* Rh5AgSn2 (Cmmm, orthorhombic): DFT (r2SCAN) density ρ 11.48 g cm⁻³, atomisation energy per atom 4.81 eV per atom, electronic density of states at the Fermi level N(EF) 0.49 per eV per atom